{"compound": "Ba2Ag2Bi2Se3S3", "space_group": "Pm, monoclinic", "method": "PBEsol", "remark": "doubtful", "mh* (harmonic average over directions) [m_e]": 1.313}
{"compound": "CHCl3", "space_group": "P63", "system": "at 3 GPa", "method": "r2SCAN+D3(BJ)", "remark": "doubtful", "mh* (harmonic average over directions) [m_e]": 2.947}
{"compound": "silver orthothiophosphate", "space_group": "I-42m, tetragonal", "method": "TASK", "mh* (harmonic average over directions) [m_e]": 0.751}
{"compound": "C6H4BClF3AsO2", "space_group": "C2/c, monoclinic", "method": "rVV10", "remark": "doubtful", "mh* (harmonic average over directions) [m_e]": 7.537}
{"compound": "carbon diselenide", "space_group": "R-3m, rhombohedral", "method": "LDA", "mh* (harmonic average over directions) [m_e]": 0.522, "single-crystal elastic constant C11 [GPa]": 17.97, "single-crystal elastic constant C12 [GPa]": 13.18, "single-crystal elastic constant C13 [GPa]": 0.72, "single-crystal elastic constant C33 [GPa]": 67.64}
{"compound": "Sr2SnZr3O9", "space_group": "P4/mmm, tetragonal", "method": "r2SCAN", "mh* (harmonic average over directions) [m_e]": 1.645}
{"compound": "Mg8SeTe7", "space_group": "Fmm2", "system": "-0.75% biaxial strain in the (100) plane", "method": "r2SCAN", "mh* (harmonic average over directions) [m_e]": 0.495, "ΔE vs. the undeformed cell [meV/atom]": 0.757, "⟨σ∥⟩ (tension positive) [GPa]": -0.489}
{"compound": "SrCu2O2", "space_group": "I4_1/amd, tetragonal", "system": "under uniaxial strain of +1.5% in the [110] direction", "method": "PBEsol", "mh* (harmonic average over directions) [m_e]": 0.707, "ΔE vs. the undeformed cell [meV/atom]": 0.503, "uniaxial stress (tension positive) [GPa]": 0.862}
{"compound": "Ca2TeCl2", "space_group": "P-3m1, trigonal", "method": "LDA (VWN)", "remark": "doubtful", "mh* (harmonic average over directions) [m_e]": 0.588}
{"compound": "As4N6O", "space_group": "Pnnm, orthorhombic", "method": "r2SCAN+D4", "remark": "doubtful", "mh* (harmonic average over directions) [m_e]": 3.992}
{"compound": "elemental silicon", "space_group": "C2/m, monoclinic", "system": "+2.4% (010) biaxial strain", "experimental value": "unstrained Si (Fd-3m): hole mass 0.49 m_e (300 K)", "method": "LDA", "mh* (harmonic average over directions) [m_e]": 0.248, "ΔE vs. the undeformed cell [meV/atom]": 14.16, "⟨σ∥⟩ (tension positive) [GPa]": 4.526}
{"compound": "InAl4As4Sb", "space_group": "I-4m2, tetragonal", "system": "+0.8% (001) biaxial strain", "method": "TASK", "mh* (harmonic average over directions) [m_e]": 0.269}
{"compound": "GaSbSe", "space_group": "Cm, monoclinic", "method": "r2SCAN+rVV10", "mh* (harmonic average over directions) [m_e]": 0.707}
{"compound": "MgBeSi2P4", "space_group": "I-4, tetragonal", "method": "r2SCAN", "mh* (harmonic average over directions) [m_e]": 0.405, "G_Hill [GPa]": 52.13, "isotropic Young's modulus in the Voigt–Reuss–Hill (VRH) scheme [GPa]": 130.8, "single-crystal elastic constant C11 [GPa]": 138.2, "single-crystal elastic constant C12 [GPa]": 59.95}
{"compound": "ScCsTe2O8", "space_group": "P-3m1, trigonal", "method": "HSE06", "remark": "doubtful", "mh* (harmonic average over directions) [m_e]": 3.250}
{"compound": "ZnH12TeO9", "space_group": "R3, rhombohedral", "system": "at p = 3 GPa", "method": "PBEsol+U", "remark": "doubtful", "mh* (harmonic average over directions) [m_e]": 3.037}
{"compound": "MgAlNO", "space_group": "Pmc2_1, orthorhombic", "method": "TASK", "mh* (harmonic average over directions) [m_e]": 1.513}
{"compound": "ilmenite-type magnesium metagermanate", "system": "under uniaxial strain of -1.5% in the [1-100] direction", "method": "optPBE-vdW", "remark": "doubtful", "mh* (harmonic average over directions) [m_e]": 1.690}
{"compound": "AlGaO3", "space_group": "C2/c, monoclinic", "system": "+0.8% (001) biaxial strain", "method": "PBEsol", "mh* (harmonic average over directions) [m_e]": 2.028, "ΔE vs. the undeformed cell [meV/atom]": 1.102, "⟨σ∥⟩ (tension positive) [GPa]": 2.547}
{"compound": "AgAuPbO2", "space_group": "C2/c, monoclinic", "method": "SCAN+rVV10", "mh* (harmonic average over directions) [m_e]": 0.479}
{"compound": "InAl2GaP3Sb", "space_group": "Imm2, orthorhombic", "method": "AK13", "mh* (harmonic average over directions) [m_e]": 0.309}
{"compound": "W2MoS4Te2", "space_group": "Cm", "method": "r2SCAN+rVV10", "mh* (harmonic average over directions) [m_e]": 0.842}
{"compound": "strontium metasilicate", "space_group": "Pm-3m, cubic", "system": "-1% (001) biaxial strain", "method": "PBEsol", "remark": "doubtful", "mh* (harmonic average over directions) [m_e]": 0.877}
{"compound": "TlVF8", "space_group": "Amm2, orthorhombic", "method": "rSCAN", "remark": "doubtful", "mh* (harmonic average over directions) [m_e]": 0.901}
{"compound": "C32H22CuN8O4S4", "space_group": "P1", "method": "r2SCAN+D3(BJ)", "remark": "doubtful", "mh* (harmonic average over directions) [m_e]": 3.926}
{"compound": "Rb2PdO2", "space_group": "Immm, orthorhombic", "method": "LMBJ", "remark": "doubtful", "mh* (harmonic average over directions) [m_e]": 2.209}
{"compound": "orthorhombic tridymite (silicon(IV) oxide)", "space_group": "C222_1, orthorhombic", "system": "under uniaxial strain of +1% in the [100] direction", "method": "WC", "remark": "doubtful", "mh* (harmonic average over directions) [m_e]": 2.485}
{"compound": "Li2Ba2AsBi", "space_group": "P-6m2, hexagonal", "method": "WC", "mh* (harmonic average over directions) [m_e]": 0.207}
{"compound": "NaAu3HfTe4", "space_group": "P-43m", "system": "+3.6% biaxial strain in the (001) plane", "method": "TPSS", "mh* (harmonic average over directions) [m_e]": 0.363}
{"compound": "CaInAlSe4", "space_group": "I-4, tetragonal", "system": "+2% (100) biaxial strain", "method": "PBEsol", "remark": "doubtful", "mh* (harmonic average over directions) [m_e]": 1.079}
{"compound": "PbSnTe2", "space_group": "P-1, triclinic", "experimental value": "Pb0.50Sn0.50Te (alloy, NaCl type, Fm-3m): hole mass 0.385 m_e (4.5e+20 carriers per cm³, 77 K, susceptibility mass, p-type, Drude fit, infrared reflectivity)", "method": "rev-vdW-DF2", "mh* (harmonic average over directions) [m_e]": 0.137}
{"compound": "LaInGeN2O2", "space_group": "P3m1", "method": "r2SCAN", "mh* (harmonic average over directions) [m_e]": 1.470}